DFT results

Calculations on one Xe atom in low-density amorphous SiO2 network (at the minimum-energy site of one simulation cell, centre 3.75 Å from the closest atom of the guest-free glass, closest contact Xe···O = 3.76 Å) with rev-vdW-DF2 on r2SCAN+rVV10 geometries (remark: not checked against measurements; the glass is a bond-switching model) yield a solution energy E_sol (gas-phase reference, negative = bound) of -0.31 eV. Calculations on the point defect Fe(i) in Si (silicon) (charge 0, spin 1, about Td symmetry, nucleus: Fe with 10 Si at 2.39 to 2.74 Å, part of the defect and with the most spin) with PBEsol on HSE06 geometries (remark: transition-metal guests' couplings missed their lab check; the orbital term is left out, and may be large) yield a ⁵⁷Fe Fermi contact coupling of -14.6 MHz and a ⁵⁷Fe dipolar hyperfine parameter A_dip (A∥ = A_iso + 2A_dip) of 0.00 MHz. With LAK on r2SCAN geometries, we obtain for an O atom (bonded to 1 In, 1 Ga and 1 Zn; 3.88 Å from the defect) at interstitial H (charge -1; as a hydroxyl; nearest metals In at 2.6 Å, Zn at 2.6 Å, Ga at 3.0 Å, Ga at 3.0 Å and Ga at 3.1 Å) in amorphous InGaZnO4 of low density (5.24 g/cm³) (remark: such values missed their lab check; a learned potential made the glass; metals trap two of the electrons, and in HSE06 such forms are almost never as stable as charge +1) a ¹⁷O QCC (C_Q) of -3.65 MHz. Calculations on the reaction HfCl4 → HfCl3* + Cl* at a full inhibitor layer of bis(dimethylamino)dimethylsilane (bound by SiMe2(NMe2)2 → SiC6H17N2* + ½ H2; 1.2 per nm²) on bare (111) face of platinum (1.67 nm² slab cell, gas phase at 10 Pa) with transition-state theory on r2SCAN+rVV10 (remark: not checked against measurements; with estimated vibrations) yield an Arrhenius activation energy at 250 °C, relative to the adsorbed state of 0.51 eV, a log₁₀ of the Arrhenius prefactor for the surface reaction starting from the adsorbed state, in s⁻¹, at 250 °C of 13.1, a log10 of the surface reaction rate constant relative to the adsorbed state, k in s⁻¹, T = 250 °C of 8.2, a log10 of the reverse rate constant in s⁻¹ at 250 °C of 11.2 and a log10 of the forward rate per site in s⁻¹ at 250 °C, ignoring the reverse reaction of 4.1.